Calculated properties

Cl at a vacancy trap on the Nb sublattice of hexagonal NbB$_{2}$ (niobium diboride) in P6/mmm, no. 191 (chlorine with 10 B and 2 Nb in its coordination shell) was studied in DFT-r2SCAN (remark: not checked against measurements; the real crystal is probably full of vacancies, unlike this ideal one; the small cell strains the interstitial, raising its energy), where its binding energy of interstitial Cl to the vacancy (positive if they attract, without zero-point energy) equals 5.04 eV and its binding energy of interstitial Cl to the vacancy (positive if they attract, with zero-point energy) equals 5.07 eV.

Within harmonic transition-state theory on RPBE//rev-vdW-DF2, the reaction Si3H8* → SiH3SiHSiH3* + H* on Si-terminated NbSi2(10-12) precovered with 9.1 Cl per nm² (1.53 nm² cell) (remark: the surface itself rearranges; the layer rearranges into a lower form than its reference; the layer rearranges into a higher form than its reference, and a lower one may exist; the layer has a lower arrangement that the search missed; the barrier may be too high, as the path starts above the reactants' lowest state; the search may have missed a lower arrangement of the layer; may include a further rebuilding of the surface) is found to have a log10 of the backward rate constant in s⁻¹ (300 °C, per site at unit coverages) of -4.1.

Within DFT-r2SCAN, an O atom (bonded to 1 In and 2 Ga; 3.04 Å from the defect) at an O vacancy holding two H (charge +2; as one H on metal and a hydroxyl; the missing O was bonded to 2 Ga and 1 Zn; nearest metals Ga at 1.6 Å, Zn at 2.7 Å, Ga at 2.8 Å, Ga at 2.8 Å and Ga at 3.1 Å) in amorphous InGaZnO_x (In/Ga/Zn molar ratio 1/2/1) (remark: not checked against measurements; a learned potential made the glass; without the cell's charged background, about 0.2 eV higher per unit of positive charge; with the core hole its sign may differ) is found to have an initial-state O 1s binding-energy shift (relative to its element's mean in the defect-free film) of 0.85 eV and an initial-state O 1s binding-energy shift (relative to the same atom without the defect) of 0.65 eV.

Within harmonic transition-state theory on rev-vdW-DF2, Si$_{3}$H$_{8}$* → SiH$_{3}$SiH$_{2}$SiH$_{2}$* + H* on Ru/Si-terminated CsCl-type RuSi(110) with 12.3 O/nm² preadsorbed (simulation cell of 0.97 nm² in the surface plane) (remark: this method missed its lab check on clean surfaces' barriers; the surface itself rearranges; the layer rearranges into a lower form than its reference; an adsorbed state may be short-lived; it may split as it lands; the layer has a lower arrangement that the search missed; counts from the reactant's rearranged layer; the search may have missed a lower arrangement of the layer; may include a further rebuilding of the surface) is found to have a log10 of the forward rate constant in s⁻¹ (200 °C) of 4.2, a log10 of the forward rate constant in s⁻¹ (300 °C) of 5.4 and a log10 of the forward rate constant in s⁻¹ (400 °C) of 6.3.

Within DFT-HSE06, a Hf–F defect pair ($\mathrm{Hf_{In}}$–$\mathrm{F_{i}}$) in bixbyite indium oxide (charge +1, spin 1/2, on the In site with 6 O at a mean 2.19 Å, about C1 symmetry, nucleus: F with 1 Hf at 2.07 Å, 1 In at 2.17 Å and 1 O at 2.23 Å, part of the defect, 2.23 Å from the atom with the most spin) (remark: a lower, rearranged state exists; in a test radical the isotropic part was over 25% off the all-electron value) is found to have an isotropic ¹⁹F hyperfine coupling a of 152 MHz and an axial ¹⁹F hyperfine coupling b (A∥ = a + 2b) of 144 MHz.

The In self-interstitial ($\mathrm{In_{i}}$) in zinc blende indium phosphide in F$\bar{4}$3m, no. 216 (net spin moment: 1 μB for charge +2, 0 μB for charge +1) was studied in DFT-HSE06 (remark: such values missed their lab check), where its emission width at 0 K (electron capture at charge +2) equals 0.15 eV and its emission width at 0 K (hole capture at charge +1) equals 0.18 eV.

Within binary-encounter-Bethe (BEB) theory on G0W0 levels//ωB97X-D3(BJ), gaseous Y(OAc)3 (name: tris(acetato)yttrium) (remark: not checked against measurements) is found to have a peak total electron-impact ionization cross section of 27.1 Å² and an electron energy at the peak of the ionization cross section of 88 eV.

The band of the C-O stretch of CO bonded to W (the higher in wavenumber of 2 such; one mode per cell) at the reacting site before the step W(CO)5* → W(CO)4* + CO* (earlier: W(CO)6 dissociates at its bond to CO) on bare Ru(0001) (1.0 nm² cell) was studied in rev-vdW-DF2 (remark: such values missed their lab check in r2SCAN+rVV10), where its harmonic wavenumber equals 2047 cm-1.

Within DFT-PBEsol, diffusion of the pair of substitutional Si and a vacancy on Cu sites along the (101)[010] symmetric tilt grain boundary in θ-CuAl2 (remark: not checked against measurements; a path might leave an antisite behind; a lower structure of the clean boundary exists; a lower path may exist) is found to have a migration barrier (along [010]) of 1.52 eV, a migration barrier (along [-101]) of 1.52 eV, a migration barrier in the easiest direction minus the bulk's of 0.49 eV and a migration barrier in the easiest direction minus the bulk's, plus the segregation energy of 0.47 eV.

Within ωB97M-V//r²SCAN+rVV10 with a CCSD(T) cluster correction, the etch step (*N)2(*NH)Si(NH2) + HF(g) + H2O(g) → (*N)(*NH)SiF(NH2) + *NH + H2O(g) (HF breaking the Si-N back bond (to *N), with H2O as the proton's relay) on β-Si$_{3}$N$_{4}$(0001) with surface densities of 6.0 NH$_{2}$/nm² and 6.0 NH/nm² (lateral cell area of 1.50 nm²) (remark: not checked against measurements; a better way to the gas may need less) is found to have a desorption energy of the gaseous product of 0.51 eV.

Within RPBE, an N dangling bond (backed by three Ga) near the interface of SiO2 on the polar faces of GaN (0.8 Å into the GaN from interface 2, the N face, (000-1), of GaN against SiO2, total charge 0, reaction: N-H + H′2 → N-H′ + HH′) (remark: one path at one site in one model; not checked against measurements) is found to have an energy of the initial state relative to the neutral passivated site alone and H2 in the gas of 0.09 eV, an energy of the transition state relative to the neutral passivated site alone and H2 in the gas of 2.29 eV and an energy of the final state relative to the neutral passivated site alone and H2 in the gas of 0.09 eV.

Within HSE06-D3(BJ)//r²SCAN+rVV10, the reaction Hf* + 4 Cl* + 2 iPrOH(g) → Hf vacancy + HfCl2(OiPr)2(g) + 2 HCl(g) at a top Hf atom (originally bonded to 4 O and 3 Cl) on chlorinated m-HfO$_{2}$($\bar{1}$11) with 9.2 Cl/nm² (lateral cell area of 1.31 nm²) (remark: r2SCAN+rVV10 missed its lab check on which materials etch; includes the strain of a crowded layer; may include a rearrangement of the surface) is found to have an overall reaction energy per atom removed of 2.07 eV.

perovskite-phase SrZrO$_{3}$ with Sn occupying 2 of the Zr sites in 8 formula units (single SQS, zero stress, space group P21/m) was studied in DD-PBE0 on r²SCAN+rVV10 geometries (remark: not checked against measurements), where its computed band gap equals 5.81 eV.

Within r²SCAN+rVV10 on rev-vdW-DF2 geometries, an ordered monolayer of the thiol C4H10S (R-SH → RS* + ½ H2, R = butyl) on bare tetragonal W2N(001), of the β-Mo2N type (remark: not checked against measurements; the uncoated surface has a lower, rebuilt form; a small difference, which magnifies errors) is found to have a reaction energy per added molecule (on going from 3.64 to 5.46 per nm², negative if favourable) of -2.7 eV.

a single Nb adatom on monolayer 1T-HfS2 was studied in HSE06+D3(BJ)//r²SCAN+rVV10 (remark: the same calculation in r2SCAN+rVV10 missed its lab check on metal adatoms), where its adsorption energy from the free atom (negative if bound) equals -4.679 eV.

Within r²SCAN-D4//ωB97X-D3(BJ), the gas-phase ligand exchange SiH$_{2}$(CH$_{3}$)$_{2}$ + SiH$_{4}$ → SiH$_{3}$CH$_{3}$ + SiH$_{3}$CH$_{3}$ (remark: not checked against measurements) is found to have a reaction enthalpy at 298 K of 2.4 kJ/mol.